First-principles data

Task: estimate the ωB97X-D3(BJ) result for gaseous CoCp(CO)(NCMe)⁻ (doublet, in loosely held pieces, anion of: (acetonitrile)(carbonyl)(cyclopentadienyl)cobalt).
Answer: shortest Co-C distance 1.685 Å and Co-N distance 6.229 Å

Task: estimate the ωB97X-D3(BJ) result for gaseous CoCp(py)⁺ (quartet, cation of: (cyclopentadienyl)(pyridine)cobalt).
Answer: shortest Co-C distance (center to ligand) 2.124 Å, longest Co-C distance (center to ligand) 2.252 Å, Co-N distance 1.985 Å and Cp-Co-N angle 148 degrees

Q: What does ωB97X-D3(BJ) give for gaseous CoCp(CO)(NMe3) (name: carbonyl(cyclopentadienyl)(trimethylamine)cobalt) (remark: a ground state's spin is unsure)?
A: The shortest Co-C distance (center to ligand) is 1.816 Å, the longest Co-C distance (center to ligand) is 2.277 Å, the Co-N distance is 2.230 Å, the C-Co-Cp angle is 127 degrees, the C-Co-N angle is 101 degrees and the Cp-Co-N angle is 130 degrees.